crystal  method  remark  calculated gap with tail states [eV]
amorphous InGaZnO4 of low density (5.24 g/cm³)  DD-PBE0  a learned potential made the glass; larger cells give narrower gaps  3.78
a-InGaZnO_x (In:Ga:Zn = 4:2:3)  HISS  a learned potential made the glass; larger cells give narrower gaps  3.14
a-InGaZnO_x (In:Ga:Zn = 1:1:2)  HISS  a learned potential made the glass; larger cells give narrower gaps  3.40